Computed values

formula	space group	system	method	theoretical bandgap energy [eV]	expt.
Fr3OBr	P63/mmc	-	HSE06 hybrid DFT	2.34	-
GaPtBa	P4/nmm	-	HSE06 hybrid DFT	0.00	-
AlInCuLiS4	I-4	-	revPBE0	3.55	-
β-cristobalite silicon dioxide	I-42d	+4.5% shear, axes [110] and [001]	DD-r2SCANH	10.47	unstrained SiO2 (quartz, P3121): band gap = 9.0 eV (approximate)
thortveitite-type indium digermanate	-	-	DD-RSH-CAM	5.65	band gap = 4.43 eV
ordered In0.25Ga0.75P	R3m	with the lattice vectors of InGa3As4	HSE06 hybrid DFT	1.18	-
TaScCa2O6	P4/mmm	-	TASK	3.85	-
TaN2F4	P-1	[001] axis strained uniaxially by +1.5%	MVS	0.00	-
Ag8InSn3	Imm2	-	r2SCAN meta-GGA	0.00	-
Fe3Zr8Ge	P422	-	r2SCAN meta-GGA	0.00	-
RbAg2RhF6	R-3	-	r2SCANh	3.24	-
SnZrSr2O6	Pm	-	r2SCANh	4.24	-
Sn3TiS7Se	R3m	-	HSE06 hybrid DFT	1.22	-
SiCl3	R-3	external pressure of 6 GPa	RS-DDH	7.10	-
calcium carbonate	R32	-	r2SCAN+D3(BJ)	5.72	-
Mg2CuInSe4	I-42m	-	GW (G0W0@HSE06)	1.99	-
Ba2Mg2P2O	I4/mmm	-	HSE06 hybrid DFT	1.03	-
ZnMgCdSSe2	Cc	[010] axis strained uniaxially by +0.75%	DD-r2SCANH	3.27	-
Sc2MnS2Se2	P1	-	r2SCAN+rVV10	1.81	-
ordered InAsS0.5Te2.5	R3m	-	HSE06 hybrid DFT	0.48	-
Mo7Cu	P4/mmm	-	r2SCAN meta-GGA	0.00	-
K2ZnZrS4	P2/m	-	r2SCAN meta-GGA	1.09	-
10H-carborundum	P3m1	-	PBE0-1/3	4.25	SiC (6H): band gap = 3.0 eV (indirect, approximate)
Ga2AgRh3	P4/mmm	-	optB86b-vdW	0.00	-